{"compound": "C", "space_group": "Fd-3m", "system": "Ag on C's site, charge 0, spin 3/2, about Td symmetry, nucleus: C with 4 C at 1.52 to 1.54 Å, 5.06 Å from the atom with the most spin, mean of 12 alike", "method": "HSE06 hybrid DFT", "A(¹³C) principal value (smallest in magnitude) [MHz]": 1.62, "intermediate-magnitude principal value of the ¹³C hyperfine tensor [MHz]": 1.73, "principal ¹³C hyperfine coupling constant of largest magnitude [MHz]": 3.05, "core spin-polarisation contribution to the ¹³C Fermi contact term [MHz]": -0.33}